Calculated properties

[r²SCAN] MnTa8 (301) (I4/mmm), nonmagnetic calculation: γ_surf = 2.62 J m⁻²
[r²SCAN] Cs2PaF7 (C2/c), (001) surface: γ_surf = 0.20 J m⁻²
[r²SCAN] Pd4LaSb2 (201) (P42/mnm): γ_surf = 1.02 J m⁻²
[r²SCAN] Sr2PrSbO6 (P21/c), (110) surface: γ_surf = 1.12 J m⁻²
[r2SCAN+rVV10] HfLa3O (100) (Pm-3m): γ_surf = 1.12 J m⁻²
[r²SCAN] Ta2SrK2O7 (001) (I4/mmm): γ_surf = 0.24 J m⁻²
[r²SCAN] SrY4Mg5 (P4/mmm), (001) surface: γ_surf = 0.67 J m⁻²
[r²SCAN] SnZrO4 (11-1) (P2/c): γ_surf = 1.35 J m⁻²
[r²SCAN] Cu2MgIn2S5 (C2), (221) surface: γ_surf = 0.59 J m⁻²
[r²SCAN] GaCu2BS4 (102) (I-4): γ_surf = 0.54 J m⁻²
[r²SCAN] α′-CoFe (100): γ_surf = 2.97 J m⁻²
[r2SCAN+rVV10] CuYPbS3 (001) (Pnma): γ_surf = 0.46 J m⁻²
[r²SCAN] Sc6O5 (20-1) (C2/m): γ_surf = 1.34 J m⁻²
[r²SCAN] Cr5Se8 (C2/m), (42-3) surface: γ_surf = 0.53 J m⁻²
[r2SCAN+rVV10] GeSb3Te6 (10-2) (P21/m): γ_surf = 0.18 J m⁻²
[r²SCAN] ZrOSe (211) (P213): γ_surf = 0.89 J m⁻²
[r²SCAN] NbTi4C4 (101) (C2/m): γ_surf = 2.12 J m⁻²
[r²SCAN] TaDyN2 (102) (Pnma): γ_surf = 2.17 J m⁻²
[r²SCAN] Ni3Y (0001) (R-3m): γ_surf = 1.65 J m⁻²
[r²SCAN] Ga3Fe6Mn (001) (P21/m): γ_surf = 1.75 J m⁻²
[r²SCAN] SnFe6Mn (001) (Cmmm): γ_surf = 1.61 J m⁻²
[r²SCAN] NbSi (101) (Cmcm): γ_surf = 1.44 J m⁻²
[r²SCAN] Al (100): γ_surf = 1.09 J m⁻²; vs observed: Al (Fm-3m): mean surface energy = 1.1 J/m² (300 K, approximate)
[r²SCAN] Fe8Ga2Si (C2/m), (10-1) surface: γ_surf = 2.03 J m⁻²
[r2SCAN+rVV10] Fe5Sn (P-3m1), (01-12) surface: γ_surf = 2.12 J m⁻²
[r2SCAN+rVV10] Bi2Pu (001) (Cmcm): γ_surf = 0.78 J m⁻²
[r²SCAN] Bi2Cs2O5 (100) (Imma): γ_surf = 0.24 J m⁻²
[r2SCAN+rVV10] As4O5Cl2 (P21/c), (100) surface: γ_surf = 0.10 J m⁻²
[r²SCAN] Al6Pd5 (01-12) (P-3m1): γ_surf = 1.39 J m⁻²
[r²SCAN] Li2LaAu (Pmmn), (101) surface: γ_surf = 0.68 J m⁻²
[r²SCAN] Bi4InBa4 (111) (P-43n) (remark: perhaps lowered by a distortion): γ_surf = 0.53 J m⁻²
[r2SCAN+rVV10] Sc2CuSe4 (310) (Fd-3m): γ_surf = 0.67 J m⁻²